Ba8Ge2AsP [I4/mmm, no. 139]
functional: DFT (PBEsol)
density of states within about 0.4 eV of the Fermi level: 0.636 states/eV per atom
shear modulus (Hill average): 9.89 GPa
Young's modulus (Hill average): 26.41 GPa
highest zone-centre vibration of the computed cell: 175.9 cm⁻¹
energy of mixing from Ba4GeP and Ba4GeAs in the P4/mmm structure: 0.323 meV/atom
Poisson's ratio (Hill average): 0.335

Sc3Co2Ga [P4/mmm, no. 123]
functional: HSE06 hybrid DFT
remark: doubtful
spin polarisation near the Fermi level: 30.26 %

CaGeF6 [Fm-3m]
functional: DFT-LDA
lowest optical phonon at the zone centre (negative if imaginary): -46.19 cm⁻¹

LaRhPb3 [I4mm, no. 107]
functional: DFT-LDA
formation energy: -0.37 eV/atom

NbNi3 [Pmmn, no. 59]
functional: DFT (PBEsol)
density of states within about 0.2 eV of the Fermi level: 0.654 states/eV per atom

Ca2Bi2O7 [P-1]
functional: r2SCAN meta-GGA
lowest optical phonon at the zone centre (negative if imaginary): 40.87 cm⁻¹
mean electronic relative permittivity: 4.242
long-wavelength refractive index (mean over directions): 2.060

Au3PSSe3 [Cm, no. 8]
functional: DFT (PBEsol)
volume: 22.6 Å³/atom

MoNiGa [I4mm, no. 107]
functional: DFT (PBEsol)
lowest optical phonon at the zone centre (negative if imaginary): 157.0 cm⁻¹

Cu2GeCl6 [R-3, no. 148], in the unit cell of Cu2SnCl6
functional: HSE06+D3
calculated band gap: 2.06 eV

MgMnSn [P4/nmm, no. 129]
functional: HSE06 hybrid DFT
net magnetic moment: 0.00 μB/atom

antiperovskite Sr3SnO [Pm-3m, no. 221], -1.2% isotropic strain within the (001) plane
functional: r2SCAN meta-GGA
lowest optical phonon at the zone centre (negative if imaginary): 84.74 cm⁻¹

Sc2CuRh3Si4 [C222]
functional: HSE06 hybrid DFT
calculated band gap: 0.00 eV